Calculated properties

Compound, Symmetry, Method, Result
BaSnB₂O₆, R-3, "r²SCAN, of the electrons alone, at long wavelengths", optical refractive index 1.745; optical birefringence 0.102
half-Heusler SnPdZr, -, "r²SCAN, of the electrons alone", optical refractive index 4.279; optical birefringence 0.000
Ti₂AcNaO₆, Amm2, "r²SCAN, of the electrons alone, at long wavelengths", optical refractive index 2.346; optical birefringence 0.020
La3AgSiS7, P63, "r²SCAN, of the electrons alone, at long wavelengths", optical refractive index 2.550; optical birefringence 0.012
Mg(SCN)₂ (magnesium dithiocyanate), C2/m, "r²SCAN, of the electrons alone, at long wavelengths", optical refractive index 1.750; optical birefringence 0.422
HfZnF₆, R-3, "r²SCAN, of the electrons alone, at long wavelengths", optical refractive index 1.482; optical birefringence 0.009
CsNaO2, P63/mmc, "r²SCAN, of the electrons alone, at long wavelengths", optical refractive index 1.703; optical birefringence 0.193
Sc₂(CN₂)₃ (scandium carbodiimide), R-3c, "r²SCAN, of the electrons alone, at long wavelengths", optical refractive index 2.079; optical birefringence 0.712
YB₃O₆ (yttrium metaborate), P-6c2, "r²SCAN, of the electrons alone, at long wavelengths", optical refractive index 1.499; optical birefringence 0.019
CaPb2F6, P-62m, "r²SCAN, of the electrons alone, at long wavelengths", optical refractive index 1.820; optical birefringence 0.040
TlLi₂Sb, Fm-3m, "r²SCAN, of the electrons alone, at long wavelengths", optical refractive index 6.445; optical birefringence 0.000
AuLiS, Cmcm, "r²SCAN, of the electrons alone", optical refractive index 2.399